Computed values

TaNb$_2$Sb$_3$ in #44, 1.5 GPa | r2SCAN meta-GGA | atomic volume: 21.0 Å3/atom
FeCu2Al4 in I4/mmm | PET-OMat-S (machine-learned potential) | bulk modulus: 107 GPa
CaFeOTe in #11, in the CaFeOSe lattice | r2SCAN meta-GGA | Γ-point frequency of the computational cell's topmost phonon branch: 549.8 cm⁻¹
ordered BSi$_{0.5}$Ge$_{1.5}$P in #5 | DFT (PBEsol) | atomic volume: 16.2 Å3/atom
Na$_7$SbO$_6$ in #146 | DFT-LDA | calculated smallest direct gap: 1.998 eV
BaRhSi$_2$ in #166 | r2SCAN meta-GGA | E$_f$: -0.68 eV/atom
NaSc2BiO6 in R3 | HSE06 hybrid DFT | cell parameter a: 5.468 angstrom | c-axis length: 14.69 angstrom | density ρ: 5.472 g cm⁻³ | average nearest-neighbor distance: 2.082 angstrom | min. Sc–1NN distance: 2.029 angstrom | longest center-to-vertex distance in the Sc coordination polyhedron: 2.247 angstrom
Rb$_3$K$_2$AgSb$_2$ in #166 | DFT-LDA | E$_f$: -0.44 eV/atom
Zr$_2$Co$_2$NiIr in #12 | DFT (PBEsol) | atomic volume: 14.1 Å3/atom
L10 AuCu in #123, -2% uniaxial deformation along [100] | HSE06 hybrid DFT | lowest zone-centre optic mode frequency (negative when imaginary): 124.9 cm⁻¹
Ir5Pt in Cmmm, +2% biaxial strain in the (001) plane | r2SCAN meta-GGA | lowest zone-centre optic mode frequency (negative when imaginary): 86.54 cm⁻¹
TaRhCoZn in #119, 20 GPa | BEEF-vdW | calculated bandgap: 0.00 eV
ordered In$_{0.5}$Al$_{0.5}$As$_{0.5}$Sb$_{0.5}$ in #25 | DFT (PBEsol) (remark: without LO-TO splitting) | ω$_{max}$(Γ): 331 cm⁻¹
RbK2LaBr6 in R3 | r2SCAN meta-GGA | atomic volume: 41.8 Å3/atom
YPd$_6$Ga in #123 | DFT (PBEsol) | intrinsic resistivity at 300 K: 25.8 μΩ cm
ordered Hf$_{0.5}$Zr$_{0.5}$STe in #164, ε$_{biax}$ = +1.5% in the (0001) plane, all other strains zero | r2SCAN+rVV10 | calculated bandgap: 0.00 eV
ordered In$_{0.5}$Al$_{0.5}$P$_{0.5}$Sb$_{0.5}$ in #25 | GW (G₀W₀@r2SCAN) | calculated bandgap: 1.02 eV
PbBi$_2$SnO$_6$ in #146 | r2SCAN meta-GGA | reciprocal of the direction-averaged inverse hole effective mass: 1.347 m_e
ordered Mg$_{0.125}$Cd$_{0.5}$Hg$_{0.375}$Te in #156 | r2SCAN meta-GGA | reciprocal of the direction-averaged inverse hole effective mass: 0.163 m_e
AuCd-type MoPt | DFT-LDA | atomic volume: 14.7 Å3/atom
P$_2$Se in #11, +1.5% (001) biaxial strain | rVV10 (remark: without LO-TO splitting) | ω$_{max}$(Γ): 433 cm⁻¹
GdCo$_2$IrPt$_2$ in #74 | HISS (remark: doubtful) | formation energy referenced to the P6/mmm phases of GdIr$_3$Pt$_2$ and GdCo$_3$Pt$_2$: -10.88 meV atom⁻¹
CsRbKAt$_3$ in #12 | PET-MAD-S 1.6 (machine-learned potential) | E$_f$: -1.57 eV/atom
MgLa$_4$Al in #123 | PET-MAD-S 1.6 (machine-learned potential) (remark: doubtful: it relaxed to a cell whose proportions differ from the given one's by over 8%) | E$_f$: -0.17 eV/atom